DFT results

Formula  Space group  Theory  Result
Al5Cu2Mn9  R-3m  r²SCAN  largest atomic moment 3.70 μB; magnetisation 0.46 T; size of the spin polarisation at Fermi level 40 %; lead of parallel spins over the best other order -114 meV per magnetic atom
Ca2As2O7  P-1  an optimally tuned hybrid with spin-orbit coupling  calculated band gap 6.9 eV
Zn4Be3H4Te5  P1  r²SCANh  calculated band gap 2.8 eV
magnesium bismuthate  I4/m  a learned potential, on slabs that it relaxed and DFT didn't  mean surface energy of the equilibrium shape, from slabs that a learned potential relaxed and DFT didn't 0.76 J/m²; share of the equilibrium shape on its main form of face, from slabs that a learned potential relaxed and DFT didn't 51 %; flatness of the equilibrium shape, from slabs that a learned potential relaxed and DFT didn't 1; elongation of the equilibrium shape, from slabs that a learned potential relaxed and DFT didn't 1.42; sphericity of the equilibrium shape, from slabs that a learned potential relaxed and DFT didn't 0.90